Simulation summary

Calculations on Li diffusing along the Σ11 (113)[1-10] STGB of fcc Rh with RPBE (remark: the same calculation in r2SCAN missed its lab check) yield an energy of the substitutional Li above the most stable state of Li there of 0.00 eV, an energy of the pair of substitutional Li and a vacancy on Rh sites above the most stable state of Li there of 1.20 eV and an energy of the Li interstitial or interstitialcy above the most stable state of Li there of 1.45 eV.